{"formula": "TaNb2C3", "sg": "I4/mmm, no. 139", "case": "(001) face, 20.0 Å slab", "xc": "GGA-PBEsol", "average nearest-neighbour interatomic distance [angstrom]": 2.180, "slab thickness between the outermost nuclei [angstrom]": 17.84, "shortest interatomic distance d_min [angstrom]": 2.071}
{"formula": "ordered Hf0.25Zr0.75Al3", "sg": "Amm2, no. 38", "xc": "SCAN", "density of states N(E) averaged over approximately E_F ± 0.4 eV [states/eV per atom]": 0.276}